Within HSE06 hybrid DFT, CuLuO₂ (R3̄m, no. 166) (remark: without LO-TO splitting) is found to have a highest optical phonon frequency at Γ of 684 cm⁻¹.